Calculated properties

Compound; Space group; Case; Method; Remark; Result
clean (10-10) surface of GaN; -; Si atom (bonded to 3 C and Cl) of intact adsorbed SiMe3Cl, surface concentration Γ = 1.01 nm⁻²; r2SCAN on r2SCAN+rVV10 geometries; at best metastable, as a reacted form is lower; "ground-state QTAIM charge of Si 2.79 e; Bader charge on Si in the core-hole state, including the charge of the hole 1.83 e; Bader electron gain ΔN of the adsorbate in response to core ionization (overestimates the transferred charge) 0.15"
bare Pt(111); -; "Si atom (in Cl3Si; bonded to 3 Cl, and to Pt of the surface) of reacted Si2Cl6 (split into Cl3Si (on Pt), Cl2Si (on Pt) and Cl (on Pt)), coverage 0.94 per nm²"; r2SCAN on r2SCAN+rVV10 geometries; other products may be lower; "ground-state QTAIM charge of Si 2.66 e; Bader charge on Si in the core-hole state, including the charge of the hole 1.72 e; Bader electron gain ΔN of the adsorbate in response to core ionization (overestimates the transferred charge) 1.26"
4H-SiC; P63mc; N on C's site next to N on C's site, 4H polytype, charge 0, on the C site with 4 Si at 1.89 Å and the C site with 4 Si at 1.88 to 1.90 Å; r²SCAN; -; "Q_Si (Bader, single atom at r = 1.7 Å from the defect centre) 1.83 e; mean Bader charge per atom for 2 Si atoms lying 2.3 Å from the defect center 2.81 e; mean Bader charge per atom for 2 Si atoms lying 2.4 Å from the defect center 2.79 e; mean Bader charge per atom for 2 C atoms lying 2.5 Å from the defect center -2.74 e; Q_Si (Bader, single atom at r = 3.2 Å from the defect centre) 2.80 e; Q_Si (Bader, single atom at r = 3.4 Å from the defect centre) 2.55 e"
Ir(111), with a quarter layer of O in fcc hollows (2×2); -; Si atom (bonded to 2 H and 2 N) of intact adsorbed SiH2(NMe2)2, coverage 0.98 per nm²; r2SCAN on r2SCAN+rVV10 geometries; at best metastable, as a reacted form is lower; "ground-state QTAIM charge of Si 2.81 e; Bader charge on Si in the core-hole state, including the charge of the hole 2.24 e; Bader electron gain ΔN of the adsorbate in response to core ionization (overestimates the transferred charge) 0.58"
tetragonal N2TaTi; #141; additional atom of silicon, ordered alloy, N-site substitution by the kick-out mechanism; r²SCAN; -; "net Bader charge of silicon -0.19 e; Si site moment, m(Si) 0 μB; V_rel 24.3 Å3; shortest Si-N interatomic distance 1.69 angstrom"
bare wurtzite ZnO(10-10); -; "Si atom (in SiH2; bonded to 2 H, and to 2 O of the surface) of the adsorbed product of the step SiH3* → SiH2* + H* (earlier: SiH3(NiPr2) dissociates at its bond to NiPr2), coverage 0.75 per nm²"; r2SCAN on r2SCAN+rVV10 geometries; the product may have lower forms; "ground-state QTAIM charge of Si 2.92 e; Bader charge on Si in the core-hole state, including the charge of the hole 2.56 e; Bader electron gain ΔN of the adsorbate in response to core ionization (overestimates the transferred charge) 0.52"
zircon-type hafnium(IV) silicate; -; vacancy–P defect pair (V_Si–P_Si), charge -3, atom: Si with 6 O at 1.79 to 1.81 Å, part of the defect; r²SCAN; -; "Si Bader charge q (ground state) 3.23 e; change in Si Bader charge relative to the perfect crystal 0.04 e"
bare Si0.5Ge0.5(100), with buckled dimers (p(2×2)); -; "surface Si atom (bonded to 3 Ge, and to O of the adsorbate; 4.4 Å below the adsorbate-free surface's top heavy atom) beside reacted O3 (split into 3 × O (on Si)), coverage 0.82 per nm²"; r2SCAN on r2SCAN+rVV10 geometries; "one random arrangement of the alloy; other products may be lower"; "ground-state QTAIM charge of Si 1.20 e; Bader charge on Si in the core-hole state, including the charge of the hole 0.43 e"